DFT results

BN (F-43m, #216), nearest-neighbor Si(B)–Si(B) pair, charge +1, spin 1/2, about C2v symmetry, nucleus: B with 4 N at 1.53 to 1.58 Å, 2.55 Å from the atom with the most spin, mean of 2 alike by DFT-HSE06 (remark: in a test radical the isotropic part was over 25% off the all-electron value) => isotropic ¹¹B hyperfine coupling constant 8.06 MHz, ¹¹B anisotropic hyperfine constant b (A∥ = a + 2b) 1.51 MHz